First-principles data

We ran r2SCAN on substitutional Sc on the Cu site at the (111) extrinsic stacking fault in Cu in Fm-3m, #225 (remark: this method missed its lab check) and found that its change in fault energy per 1% of sites, estimated for a dilute random solid solution is -3.7 mJ/m².
When Ta substituting for Ru at the I1 intrinsic stacking fault on (0001) in Ru in P6_3/mmc, #194 is calculated with r2SCAN (remark: this method missed its lab check), the change in fault energy per 1% of sites, estimated for a dilute random solid solution is -8.8 mJ/m².